Crystal	System	Theory	Remark	Bader charge of the reacting Hf atom at the transition state [e]	Bader charge of the reacting F atom at the transition state [e]
a-HfO₂ surface, OH coverage 6.7 nm⁻²	etch step *Hf + *OH + HF(g) + H2O(g) → *Hf-F + H2O(g) + H2O(g) (HF turning OH into H2O, with H2O as the proton's relay), lateral cell area of 1.19 nm²	r2SCAN+rVV10	one patch of a glass that a learned potential made	2.75	-0.78